Calculated properties

We ran MACE-MPA-0 (machine-learned potential) on cubic HfV2Si (Fm-3m) (+2% uniaxial strain along [001]) and found that its strain-induced change in total energy is 0.739 meV/atom and its σ (uniaxial, tension positive) is 0.743 GPa.